First-principles data

SO2 in P42/mbc by HSE06+D3(BJ) -> lowest optical phonon at the zone centre (negative if imaginary) -28.51 cm⁻¹
BAl₂P₃ in Immm by r2SCAN -> lowest optical phonon at the zone centre (negative if imaginary) -507.2 cm⁻¹
C49-titanium disilicide, +4.5% axial strain in the [001] direction by PBEsol -> lowest optical phonon at the zone centre (negative if imaginary) 186.9 cm⁻¹
ScAl₅N₆ in P3m1, (0001)-plane biaxial strain: +3% by r2SCAN -> lowest optical phonon at the zone centre (negative if imaginary) 103.5 cm⁻¹, mean lattice thermal conductivity at 300 K 80.09 W/(m K), lattice thermal conductivity across the c axis at 300 K 100.9 W/(m K), mean lattice thermal conductivity at 300 K with a single isotope of each element 80.14 W/(m K)
NbVAu2 in P4/mmm by HSE03 -> lowest optical phonon at the zone centre (negative if imaginary) 72.43 cm⁻¹
Pb₃SnO₆ in R3̄, 6 GPa by PBEsol0 -> lowest optical phonon at the zone centre (negative if imaginary) 52.20 cm⁻¹
Mg₄IrCuGe₂ in P6̄m2 by MACE-MPA-0 (machine-learned potential) -> lowest optical phonon at the zone centre (negative if imaginary) 70.96 cm⁻¹
chalcopyrite-type zinc silicon phosphide, -3% [110] uniaxial strain, lateral dimensions fixed by r2SCAN -> lowest optical phonon at the zone centre (negative if imaginary) 106.6 cm⁻¹, mean electronic relative permittivity 9.515, long-wavelength refractive index (mean over directions) 3.085; vs observed: unstrained ZnSiP2 (I-42d): electronic permittivity 9.68 (along c, 300 K, infrared reflectivity), refractive index 3.31 (at 600 nm, in the basal plane, 300 K)
purple plague (AuAl₂) by r2SCAN -> lowest optical phonon at the zone centre (negative if imaginary) 230.3 cm⁻¹
Ni₃InSn₂ in P6/mmm, (0001)-plane biaxial strain: -1.5% by HSE06 -> lowest optical phonon at the zone centre (negative if imaginary) 81.33 cm⁻¹
Gd3ScO in Pm-3m, +2.4% biaxial strain in the (001) plane by PBEsol (remark: not the ground state) -> lowest optical phonon at the zone centre (negative if imaginary) 95.43 cm⁻¹
LiYSTe in P3m1 by r2SCAN -> lowest optical phonon at the zone centre (negative if imaginary) 98.95 cm⁻¹